Calculated properties

compound & space group & system & method & remark & energy difference ΔE relative to the calculation started from ferromagnetic (FM) order [meV per Co atom] \\
\hline
cobalt tetraborate & Cmcm, #63 & spin-paired calculation & GGA-PBEsol & - & 492.3 \\
WCo2Pt & I-4m2 & no spin & r²SCAN & doubtful: it includes the strain energy of another functional's geometry & 204.8 \\